First-principles data

* ZrS2I2 in P-1, no. 2, V_I^{×} (site 2 of 2), simulation box of 30 atoms: GW (G₀W₀@r2SCAN) calculated largest spacing between adjacent energy levels near the Fermi level 1.197 eV, calculated energy gap between occupied and unoccupied states 1.160 eV
* Rb3ZnH5 in I4/mcm, no. 140, Cu_Zn, 1 of 4 replaced: r²SCAN total magnetization of the cell 1 μB, maximum atom-resolved spin moment 0.370 μB
* chalcopyrite CdSnAs2, S_As, 1 of 20 replaced: SCAN+rVV10 (remark: doubtful: it includes the strain energy of another functional's geometry) substitutional energy -0.40 eV
* Zr3SnN(100) surface in Cmcm, no. 63, 3.4 Å thick: r2SCAN+rVV10 N(E) within ~0.2 eV of EF 0.687 states/eV per atom
* PdZrMoSe6 in Cm, no. 8: HSEsol calculated energy gap 0.00 eV
* SnGeS4 in I-4, no. 82: r²SCAN atomic volume 26.4 Å3/atom
* WTiC2(10-10) surface in P31m, no. 157, 14.8 Å thick: PBEsol WF 5.08 eV
* Hf5Co4Pd in P4/mmm: PBEsol N(E) within ~0.2 eV of EF 0.951 states/eV per atom, spin polarisation near the Fermi level -5.93 %, maximum atom-resolved spin moment 0.690 μB